Computed values

Q: What does DFT (PBE) give for hollandite KIr4O8 in I4/m, no. 87 (-1% uniaxial strain along [001])?
A: The average transverse strain is 0.347 %.

Task: estimate the PBE+rVV10L result for BeAu4S6 in R-3m.
Answer: electronic DOS in a window of about ±0.4 eV centered on the Fermi energy 0.327 states/eV per atom